DFT results

When SrGa$_2$As$_2$O in R3m, #160 is calculated with r2SCANh, the computed E$_g$^dir is 1.89 eV, the computed band gap with SOC is 1.78 eV, the density is 5.10 g cm⁻³ and the decomposition energy ΔE$_d$ (compound minus competing phases) is 20 meV/atom. When ZnGaPS in R3m, #160 is calculated with r2SCAN, the computed E$_g$^dir is 2.36 eV.